DFT results

At the HSE06 level, a (100) slab of La5NiTe2 (No. 55) (8.1 Å film) shows a computed band gap of 0.00 eV.